First-principles data

## CaCl2-type PtO2, biaxial ε_∥ = +2.4%, (001) plane
r2SCAN results
energy relative to the unstrained structure: 13.98 meV atom⁻¹
mean in-plane stress (negative in compression): 8.673 GPa

## orthorhombic perovskite MgGeO3, -3% [001] uniaxial strain
PBEsol results
energy relative to the unstrained structure: 8.102 meV atom⁻¹
σ (uniaxial, tension positive): -9.025 GPa

## Ni5Hf (F-43m), -3% [110] uniaxial strain
SevenNet-0 (machine-learned potential) results
energy relative to the unstrained structure: 6.802 meV atom⁻¹
σ (uniaxial, tension positive): -5.923 GPa

## AlInPAs (Pmm2), biaxial ε_∥ = -1.5%, (001) plane
MACE-MPA-0 (machine-learned potential) results
energy relative to the unstrained structure: 2.913 meV atom⁻¹
mean in-plane stress (negative in compression): -1.287 GPa

## delafossite CuInO2 (R-3m), +2% biaxial strain in the (0001) plane, other dimensions held
PBE results
energy relative to the unstrained structure: 6.066 meV atom⁻¹

## Ti2SrBaO6 (Imm2), -1.2% [100] uniaxial strain
PBEsol results
energy relative to the unstrained structure: 1.482 meV atom⁻¹
σ (uniaxial, tension positive): -3.103 GPa

## SnGe2SeTe2 (P3m1), +3.6% shear strain between [0001] and [1-100]
PBE results
energy relative to the unstrained structure: 2.634 meV atom⁻¹
shear stress: 0.804 GPa

## Sr2Hg4CdIn (R-3m), +1.6% uniaxial strain along [1-100], other dimensions held
PET-MAD-S 1.6 (machine-learned potential) results
energy relative to the unstrained structure: 1.018 meV atom⁻¹
σ (uniaxial, tension positive): 0.727 GPa